{"compound": "YCo3O6", "space_group": "C2/m, no. 12", "system": "Cd replacing Co (site 1 of 2), substitution level 1/9", "method": "r2SCAN", "lattice parameter a [Å]": 5.016, "unit-cell parameter b [Å]": 8.497, "unit-cell parameter c [Å]": 5.515, "mean distance between the dopant and its 6 nearest neighbours [Å]": 2.185, "volumetric strain based on volume per atom [%]": 4.077}